DFT results

reaction Ru(EtCp)(dmpd)* + H* → Ru(EtCp)* + Hdmpd* on Ru(0001), Hdmpd: 2,4-dimethyl-1,3-pentadiene, dmpd: 2,4-dimethylpentadienyl; rev-vdW-DF2 (remark: this method puts whole depositions too far uphill; an adsorbed state has a lower form, perhaps behind a barrier); reaction energy (each species adsorbed separately) -2.26 eV
bare Mo(110) surface, reaction Ru(tmm)(CO)3 → Ru(tmm)(CO)3* (between the inhibitors; Ru(tmm)(CO)3 = tricarbonyl(trimethylenemethane)ruthenium) at a full inhibitor layer of bis(dimethylamino)dimethylsilane (bound by SiMe2(NMe2)2 → SiC6H17N2* + ½ H2; 2.0 per nm²), 1.54 nm² surface unit cell; r²SCAN+rVV10 (remark: not checked against measurements; the inhibitors move aside, over an unknown barrier); reaction energy (from the separated reactants to the adsorbed products) -3.89 eV